Calculated properties

gaseous VBr2 (name: vanadium dibromide) was studied in binary-encounter-Bethe (BEB) theory on G0W0 levels//ωB97X-D3(BJ) (remark: not checked against measurements), where its maximum total electron-impact ionization cross section equals 12.2 Å² and its electron energy at the peak of the ionisation cross section equals 65 eV. gaseous RuCl(NH2) (name: amidochlororuthenium) was studied in binary-encounter-Bethe (BEB) theory on G0W0 levels//ωB97X-D3(BJ) (remark: not checked against measurements), where its maximum total electron-impact ionization cross section equals 12.6 Å² and its electron energy at the peak of the ionisation cross section equals 72 eV. Within binary-encounter-Bethe (BEB) theory on G0W0 levels//ωB97X-D3(BJ), gaseous FeCpH(CO)2 (name: dicarbonyl(cyclopentadienyl)hydridoiron) (remark: not checked against measurements) is found to have a maximum total electron-impact ionization cross section of 21.7 Å² and an electron energy at the peak of the ionisation cross section of 87 eV. gaseous LuH3 (name: lutetium trihydride) was studied in binary-encounter-Bethe (BEB) theory on G0W0 levels//ωB97X-D3(BJ) (remark: not checked against measurements), where its maximum total electron-impact ionization cross section equals 6.48 Å² and its electron energy at the peak of the ionisation cross section equals 66 eV. Within binary-encounter-Bethe (BEB) theory on G0W0 levels//ωB97X-D3(BJ), gaseous CH2FCN (name: fluoroacetonitrile) (remark: this method missed its lab check) is found to have a maximum total electron-impact ionization cross section of 6.61 Å². gaseous nPrNH2 (name: propylamine) was studied in binary-encounter-Bethe (BEB) theory on G0W0 levels//ωB97X-D3(BJ) (remark: this method missed its lab check), where its maximum total electron-impact ionization cross section equals 11.7 Å². Within binary-encounter-Bethe (BEB) theory on Hartree-Fock orbitals with an ωB97M-V threshold, gaseous Cr(CO)4(NCMe) (name: (acetonitrile)tetracarbonylchromium) (remark: not checked against measurements; its ionization threshold is unsure) is found to have a maximum total electron-impact ionization cross section of 20.8 Å² and an electron energy at the peak of the ionisation cross section of 92 eV. Within binary-encounter-Bethe (BEB) theory on G0W0 levels//ωB97X-D3(BJ), gaseous ZrHCl (name: chlorohydridozirconium) (remark: not checked against measurements) is found to have a maximum total electron-impact ionization cross section of 10.1 Å² and an electron energy at the peak of the ionisation cross section of 59 eV. Within binary-encounter-Bethe (BEB) theory on G0W0 levels//ωB97X-D3(BJ), gaseous WOCl4(thf) (name: tetrachlorooxo(tetrahydrofuran)tungsten) (remark: not checked against measurements) is found to have a maximum total electron-impact ionization cross section of 32.2 Å² and an electron energy at the peak of the ionisation cross section of 74 eV. Within binary-encounter-Bethe (BEB) theory on G0W0 levels//ωB97X-D3(BJ), gaseous B(iPr)Cl2 (name: dichloro(isopropyl)borane) (remark: this method missed its lab check) is found to have a maximum total electron-impact ionization cross section of 17.2 Å². gaseous GeF (name: fluorogermylidyne radical) was studied in binary-encounter-Bethe (BEB) theory on G0W0 levels//ωB97X-D3(BJ) (remark: this method missed its lab check), where its maximum total electron-impact ionization cross section equals 4.79 Å². gaseous Al(acac) (name: (acetylacetonato)aluminium) was studied in binary-encounter-Bethe (BEB) theory on G0W0 levels//ωB97X-D3(BJ) (remark: this method missed its lab check), where its maximum total electron-impact ionization cross section equals 18.8 Å².